Simulation summary

Compound, Case, Method, Remark, Result
a-InGaZnO4 obtained at a quenching rate of 3 K ps⁻¹, "O atom (bonded to 2 In and 1 Ga; 3.74 Å from the defect) at interstitial H (charge +1; as a hydroxyl; nearest metals In at 2.3 Å, Zn at 2.4 Å, Zn at 2.4 Å, Ga at 2.7 Å and In at 2.8 Å)", HSE06 on r²SCAN geometries, such values missed their lab check; a learned potential made the glass; includes a lasting rearrangement of the glass, ¹⁷O quadrupole coupling C_Q (eQV_zz/h) 4.22 MHz
amorphous oxide of In and Ga in the atomic ratio 3:1, "O atom (bonded to 1 In and 2 Ga at 1.83 to 2.14 Å), defect-free, melt-quenched sample 4", LAK on r²SCAN geometries, such values missed their lab check; a learned potential made the glass, ¹⁷O quadrupole coupling C_Q (eQV_zz/h) 4.82 MHz
amorphous 3:1:1 indium-gallium-zinc oxide, "O atom (bonded to 1 In and 2 Zn; 3.03 Å from the defect) at interstitial H (charge -1; as a hydroxyl; nearest metals In at 2.6 Å, In at 2.6 Å, In at 3.2 Å, Ga at 3.3 Å and Zn at 3.7 Å)", DFT (r2SCAN), "such values missed their lab check; a learned potential made the glass; metals trap two of the electrons, and in HSE06 such forms are almost never as stable as charge +1", ¹⁷O quadrupole coupling C_Q (eQV_zz/h) 4.70 MHz; EFG tensor asymmetry 0.78
amorphous 4:2:3 indium-gallium-zinc oxide, "O atom (bonded to 2 In and 1 Ga; 3.14 Å from the defect) at an O vacancy (charge 0; the missing O was bonded to 3 In and 1 Zn; nearest metals In at 1.7 Å, In at 2.1 Å, Zn at 2.4 Å, In at 2.7 Å and Zn at 3.1 Å)", HSE06 on r²SCAN geometries, such values missed their lab check; a learned potential made the glass; it may ionize in a larger cell, ¹⁷O quadrupole coupling C_Q (eQV_zz/h) 4.52 MHz